First-principles data

When Si on B's site in CuHg2BS4 in I-4 (in the growth that favours it most) is calculated with r²SCAN with HSE06 band edges (remark: further charges may be stable), the energy of defect formation with the Fermi level at the gap centre is 0.05 eV. We ran r²SCAN with HSE06 band edges on a missing nitrogen atom in CuAu-ordered GaAlN2 in #115 (in the growth limit that most favours this defect) and found that its energy of defect formation with the Fermi level at the gap centre is 2.43 eV. We ran r²SCAN with HSE06 band edges on a chromium atom occupying a gallium lattice site in GaAlP2 in #160 (in the growth limit that most favours this defect) and found that its energy of defect formation with the Fermi level at the gap centre is 1.63 eV. We ran r²SCAN with HSE06 band edges on an iron atom occupying a calcium lattice site in CaAgSb in #62 (in the growth limit that most favours this defect) and found that its energy of defect formation with the Fermi level at the gap centre is 1.32 eV. We ran r²SCAN with HSE06 band edges on interstitial Ru in wurtzite GaN in P63mc (in the growth that favours it most) and found that its energy of defect formation with the Fermi level at the gap centre is 7.52 eV. When an oxygen self-interstitial in inverse spinel Zn2SnO4 in #74 (in the growth limit that most favours this defect) is calculated with r²SCAN with HSE06 band edges, the energy of defect formation with the Fermi level at the gap centre is 3.20 eV. We ran r²SCAN with HSE06 band edges on a tin-on-calcium antisite in Ca2Al2Sn2O9 in #60 (in the growth limit that most favours this defect) (remark: further charges may be stable) and found that its energy of defect formation with the Fermi level at the gap centre is 0.11 eV. When a praseodymium atom occupying a lanthanum lattice site in La3ONS2 in #12 (most favourable growth environment for this defect, position 4i, (x, y, z) = (0.2, 0, 0.67)) is calculated with r²SCAN with HSE06 band edges, the energy of defect formation with the Fermi level at the gap centre is -0.04 eV. When a magnesium atom occupying a molybdenum lattice site in 2H-MoS2 (in the growth limit that most favours this defect) is calculated with r²SCAN+rVV10 with HSE06 band edges (remark: further charges may be stable), the energy of defect formation with the Fermi level at the gap centre is 3.52 eV. We ran r²SCAN with HSE06 band edges on a hydrogen interstitial in Cu2MgO4 in #88 (in equilibrium with the competing phases the host would decompose into) and found that its energy of defect formation with the Fermi level at the gap centre is 0.33 eV. We ran r²SCAN with HSE06 band edges on N on O's site in pre-perovskite PbTiO3 in I4/m (site 8h at 0.03 0.6 0, in the growth that favours it most) and found that its energy of defect formation with the Fermi level at the gap centre is 2.67 eV. When interstitial S in AgCu2PS4 in I-42m (in the growth that favours it most) is calculated with r²SCAN with HSE06 band edges (remark: further charges may be stable), the energy of defect formation with the Fermi level at the gap centre is 2.01 eV.